DFT results

r2SCAN meta-GGA run on TiWCr2N2 (space group P4mm), C substituting for N (next to 1 Cr, 1 Ti and 4 W), 1 in 8 finished: lattice constant a = 2.945 Å, cell length c = 7.223 Å, average bond length at the dopant site (6 nearest neighbors) = 2.080 Å, relative change in volume per atom = 0.428 %
r2SCAN meta-GGA run on rhombohedral BaBiO3, Ba-site Na (NaBa), 1 in 6 finished: ΔE_sub = 3.85 eV
DFT (PBEsol) run on Ir2Rh (space group P4/mmm), (110) face, 7.6 Å film finished: density of states within about 0.2 eV of the Fermi energy = 1.530 states/eV per atom
HSE06 hybrid DFT run on TiFeAs (space group P-62m) finished: average volume per atom = 13.0 Å³/atom
AM05 run on KHBr2 (space group I4/mcm) finished: average volume per atom = 29.1 Å³/atom
r2SCAN meta-GGA run on CaPdAuGa2, thin (100)-oriented layer, about 8 Å thick (on the ordered crystal's own axes), with Ag for the outermost Au finished: workfunction = 3.94 eV
r2SCAN meta-GGA run on NbFe (space group Pm-3m) finished: lattice constant a = 3.081 Å, mass per unit volume = 8.444 g/cm3, avg. NN distance r_NN = 2.668 Å, average distance between Fe and its 8 nearest neighbours = 2.668 Å
HSE06 hybrid DFT run on Mg3Pb4Se7 (space group C2/m), neutral H interstitial (H_i), 42-atom cell, from the pure elements (remark: doubtful: it includes the strain energy of another functional's geometry) finished: ΔE_f = 1.97 eV